{"compound": "a-InGaZnO (In:Ga:Zn = 1:1:2)", "system": "O atom (bonded to 1 In, 1 Ga and 1 Zn; 2.75 Å from the defect) at an O vacancy holding two H (charge +2; as one H on metal and a hydroxyl; the missing O was bonded to 1 In, 1 Ga and 2 Zn; nearest metals In at 2.0 Å, Zn at 2.2 Å, Zn at 2.4 Å, Ga at 2.6 Å and Zn at 3.5 Å)", "method": "DFT (r2SCAN)", "remark": "not checked against measurements; a learned potential made the glass; includes a lasting rearrangement of the glass; without the cell's charged background, about 0.2 eV higher per unit of positive charge; with the core hole its sign may differ", "initial-state contribution to the O 1s binding energy shift from the average over O atoms in the defect-free film [eV]": 0.00, "change in the atom's initial-state O 1s binding energy on introducing the defect [eV]": 0.26}
{"compound": "a-InGaZnO (In:Ga:Zn = 5:1:6)", "system": "O atom (bonded to 3 In and 1 Zn; 2.18 Å from the defect) at interstitial H (charge +1; as a hydroxyl; nearest metals Zn at 2.2 Å, Zn at 2.5 Å, In at 2.6 Å, In at 2.7 Å and Ga at 2.9 Å)", "method": "DFT (r2SCAN)", "remark": "not checked against measurements; a learned potential made the glass; without the cell's charged background, about 0.2 eV higher per unit of positive charge; with the core hole its sign may differ", "initial-state contribution to the O 1s binding energy shift from the average over O atoms in the defect-free film [eV]": 0.02, "change in the atom's initial-state O 1s binding energy on introducing the defect [eV]": 0.15}
{"compound": "a-InGaZnO (In:Ga:Zn = 1:3:2)", "system": "O atom (bonded to 2 Ga and 1 Zn; 3.72 Å from the defect) at an O vacancy (charge +2; the missing O was bonded to 1 In and 2 Ga; nearest metals Ga at 2.2 Å, In at 2.6 Å, Ga at 3.0 Å, Zn at 3.4 Å and In at 3.5 Å)", "method": "DFT (r2SCAN)", "remark": "not checked against measurements; a learned potential made the glass; includes a lasting rearrangement of the glass; without the cell's charged background, about 0.2 eV higher per unit of positive charge; with the core hole its sign may differ", "initial-state contribution to the O 1s binding energy shift from the average over O atoms in the defect-free film [eV]": 0.47, "change in the atom's initial-state O 1s binding energy on introducing the defect [eV]": -0.18}
{"compound": "amorphous In-Ga-O with In:Ga = 1:1", "system": "O atom (bonded to 1 In and 2 Ga; 3.39 Å from the defect) at an O vacancy holding two H (charge +2; as one H on metal and a hydroxyl; the missing O was bonded to 1 In and 2 Ga; nearest metals Ga at 1.6 Å, In at 2.1 Å, Ga at 2.7 Å, Ga at 3.0 Å and In at 3.2 Å)", "method": "DFT (r2SCAN)", "remark": "not checked against measurements; a learned potential made the glass; without the cell's charged background, about 0.2 eV higher per unit of positive charge; with the core hole its sign may differ", "initial-state contribution to the O 1s binding energy shift from the average over O atoms in the defect-free film [eV]": 0.20, "change in the atom's initial-state O 1s binding energy on introducing the defect [eV]": 0.27}
{"compound": "Ga2O3 in the amorphous state", "system": "O atom (bonded to 4 Ga; 3.31 Å from the defect) at an O vacancy holding one H (charge +1; as H on metal; the missing O was bonded to 3 Ga; nearest metals Ga at 1.8 Å, Ga at 1.9 Å, Ga at 2.4 Å, Ga at 3.3 Å and Ga at 3.6 Å)", "method": "DFT (r2SCAN)", "remark": "not checked against measurements; a learned potential made the glass; without the cell's charged background, about 0.2 eV higher per unit of positive charge; with the core hole its sign may differ", "initial-state contribution to the O 1s binding energy shift from the average over O atoms in the defect-free film [eV]": -0.25, "change in the atom's initial-state O 1s binding energy on introducing the defect [eV]": 0.18}
{"compound": "amorphous InGaZnO4", "system": "O atom (bonded to 1 In, 1 Ga and 1 Zn; 2.56 Å from the defect) at interstitial H (charge +1; as a hydroxyl; nearest metals Ga at 2.4 Å, Zn at 2.4 Å, Zn at 2.5 Å, Zn at 2.8 Å and Ga at 2.9 Å)", "method": "DFT (r2SCAN)", "remark": "not checked against measurements; a learned potential made the glass; without the cell's charged background, about 0.2 eV higher per unit of positive charge; with the core hole its sign may differ", "initial-state contribution to the O 1s binding energy shift from the average over O atoms in the defect-free film [eV]": -0.20, "change in the atom's initial-state O 1s binding energy on introducing the defect [eV]": 0.08}
{"compound": "amorphous In-Ga-Zn oxide (In:Ga:Zn = 10:1:1)", "system": "O atom (bonded to 3 In and 1 Zn; 3.74 Å from the defect) at interstitial H (charge -1; as a hydroxyl; nearest metals Zn at 2.5 Å, In at 2.6 Å, In at 2.6 Å, In at 3.0 Å and In at 3.3 Å)", "method": "DFT (r2SCAN)", "remark": "not checked against measurements; a learned potential made the glass; it may ionize in a larger cell; metals trap two of the electrons, and in HSE06 such forms are almost never as stable as charge +1; without the cell's charged background, about 0.2 eV higher per unit of positive charge; with the core hole its sign may differ", "initial-state contribution to the O 1s binding energy shift from the average over O atoms in the defect-free film [eV]": -0.08, "change in the atom's initial-state O 1s binding energy on introducing the defect [eV]": -0.45}
{"compound": "a-InGaZnO (In:Ga:Zn = 1:3:6)", "system": "O atom (bonded to 2 In and 2 Zn; 3.89 Å from the defect) at an O vacancy (charge 0; the missing O was bonded to 1 Ga and 3 Zn; nearest metals Zn at 1.5 Å, Zn at 1.6 Å, Zn at 1.9 Å, Ga at 2.6 Å and Zn at 3.1 Å)", "method": "DFT (r2SCAN)", "remark": "not checked against measurements; a learned potential made the glass; includes a lasting rearrangement of the glass; with the core hole its sign may differ", "initial-state contribution to the O 1s binding energy shift from the average over O atoms in the defect-free film [eV]": -0.20, "change in the atom's initial-state O 1s binding energy on introducing the defect [eV]": -0.03}
{"compound": "amorphous In-Zn-O with In:Zn = 5:1", "system": "O atom (bonded to 3 In and 1 Zn; 2.78 Å from the defect) at an O vacancy holding one H (charge +1; as H on metal; the missing O was bonded to 3 In and 1 Zn; nearest metals In at 2.0 Å, Zn at 2.5 Å, In at 2.6 Å, In at 2.8 Å and In at 3.0 Å)", "method": "DFT (r2SCAN)", "remark": "not checked against measurements; a learned potential made the glass; without the cell's charged background, about 0.2 eV higher per unit of positive charge; with the core hole its sign may differ", "initial-state contribution to the O 1s binding energy shift from the average over O atoms in the defect-free film [eV]": 0.80, "change in the atom's initial-state O 1s binding energy on introducing the defect [eV]": 0.43}
{"compound": "amorphous Ga-Zn-O with Ga:Zn = 1:5", "system": "O atom (bonded to 1 Ga and 3 Zn; 3.51 Å from the defect) at an O vacancy (charge 0; the missing O was bonded to 1 Ga and 2 Zn; nearest metals Ga at 1.6 Å, Zn at 1.7 Å, Zn at 2.4 Å, Zn at 2.8 Å and Zn at 2.8 Å)", "method": "DFT (r2SCAN)", "remark": "not checked against measurements; a learned potential made the glass; with the core hole its sign may differ", "initial-state contribution to the O 1s binding energy shift from the average over O atoms in the defect-free film [eV]": 0.75, "change in the atom's initial-state O 1s binding energy on introducing the defect [eV]": 0.21}
{"compound": "amorphous In-Ga-O with In:Ga = 2:1", "system": "O atom (bonded to 3 In; 3.41 Å from the defect) at an O vacancy (charge +2; the missing O was bonded to 3 In and 1 Ga; nearest metals Ga at 2.1 Å, In at 2.2 Å, In at 2.6 Å, In at 2.6 Å and Ga at 3.3 Å)", "method": "DFT (r2SCAN)", "remark": "not checked against measurements; a learned potential made the glass; without the cell's charged background, about 0.2 eV higher per unit of positive charge; with the core hole its sign may differ", "initial-state contribution to the O 1s binding energy shift from the average over O atoms in the defect-free film [eV]": -0.40, "change in the atom's initial-state O 1s binding energy on introducing the defect [eV]": -0.14}
{"compound": "a-InGaZnO (In:Ga:Zn = 4:1:1)", "system": "O atom (bonded to 3 In and 1 Ga; 3.22 Å from the defect) at interstitial H (charge -1; as a hydroxyl; nearest metals In at 2.3 Å, Zn at 2.4 Å, In at 2.6 Å, In at 2.7 Å and In at 3.4 Å)", "method": "DFT (r2SCAN)", "remark": "not checked against measurements; a learned potential made the glass; it may ionize in a larger cell; metals trap two of the electrons, and in HSE06 such forms are almost never as stable as charge +1; includes a lasting rearrangement of the glass; without the cell's charged background, about 0.2 eV higher per unit of positive charge; with the core hole its sign may differ", "initial-state contribution to the O 1s binding energy shift from the average over O atoms in the defect-free film [eV]": 0.18, "change in the atom's initial-state O 1s binding energy on introducing the defect [eV]": -0.46}